Calculated properties

RPBE run on perfect crystal of CsCl-type IrAl, minimal cell that admits no slip, under tension along the (111) plane normal at 0 K, no transverse strain or shear, positive stress means tension finished: normal stress at 31.5% strain = 30.6 GPa, normal stress at 33% strain = 30.5 GPa, normal stress at 36% strain = 30.1 GPa, normal stress at 39% strain = 29.7 GPa